Task: estimate the r2SCAN+rVV10 result for an antiparallel bilayer of WS2 in AbA BaB stacking (sites lettered from the bottom, anions in capitals).
Answer: interlayer spacing between the facing atomic planes 3.137 Å, interlayer shear mode of rigid layers 17.1 cm-1 and interlayer breathing mode of rigid layers 30.2 cm-1

Task: estimate the DFT-LDA result for an antiparallel-stacked SnS2 bilayer in the AbC AcB configuration (stacking written from the bottom layer up, anion sites capitalized) (remark: not checked against measurements).
Answer: interlayer spacing between the facing atomic planes 2.772 Å, electrostatic potential step (vacuum above minus below) 26.4 mV, interlayer shear mode of rigid layers 23.0 cm-1, interlayer breathing mode of rigid layers 34.5 cm-1 and mean electrostatic potential at the upper layer's atoms minus the lower's 27.2 mV